Computed values

With r2SCAN, we obtain for Ba2YGaS5 (P-1) an E_g (r2SCAN, no SOC) of 2.43 eV.
Calculations on Tl2PdBr2Cl2 (Cmmm) with r2SCAN yield an E_g (r2SCAN, no SOC) of 0.78 eV.
With r2SCAN, we obtain for the potassium sodium neptunium oxide K3Na2NpO6 (C2/m) an E_g (r2SCAN, no SOC) of 1.56 eV.
With r2SCAN, we obtain for Pb4Te2SeS (P2/m) an E_g (r2SCAN, no SOC) of 0.79 eV.
With r2SCAN, we obtain for CdH2P2O7 (C2/c) an E_g (r2SCAN, no SOC) of 5.28 eV.
Calculations on pyrochlore Sn2Ta2O7 with r2SCAN yield an E_g (r2SCAN, no SOC) of 1.65 eV.
Calculations on Cs2SnIBrCl2 (I4mm) with r2SCAN yield an E_g (r2SCAN, no SOC) of 1.66 eV.
With r2SCAN, we obtain for Cs3SbSe3 (P213) an E_g (r2SCAN, no SOC) of 2.61 eV.
Calculations on Rb5H4At (C2/m) with r2SCAN yield an E_g (r2SCAN, no SOC) of 3.40 eV.
With r2SCAN, we obtain for C22H30O6S2 (P-1) an E_g (r2SCAN, no SOC) of 2.01 eV.
With r2SCAN, we obtain for BaMgGeS4 (P21/m) an E_g (r2SCAN, no SOC) of 2.20 eV.
Calculations on calcium sulfide (P63/mmc) with r2SCAN yield an E_g (r2SCAN, no SOC) of 3.02 eV. Experiment gives CaS (Fm-3m) a band gap of 4.4 eV.
Calculations on the calcium magnesium arsenide CaMg2As2 (P-3m1) with r2SCAN yield an E_g (r2SCAN, no SOC) of 1.67 eV.
With r2SCAN, we obtain for TaHS2 (R3m) an E_g (r2SCAN, no SOC) of 2.26 eV.
With r2SCAN, we obtain for CaZn(SO4)2 (P-3) an E_g (r2SCAN, no SOC) of 5.98 eV.
With r2SCAN, we obtain for the strontium calcium bismuth phosphide SrCa2BiP (P4/mmm) an E_g (r2SCAN, no SOC) of 0.41 eV.